Compound, Space group, Method, Remark, ΔE_mix vs. Pm Mg3Zn5S8 and Pm Mg3Cd5S8 [meV/atom]
Mg3Zn2Cd3S8, Pm, DFT-HSE06, doubtful: it includes the strain energy of another functional's geometry, 5.761